Computed values

## CdPuF5 (cadmium plutonium fluoride) [C2/c]
r2SCAN+U results
average volume per atom: 18.1 Å^3/atom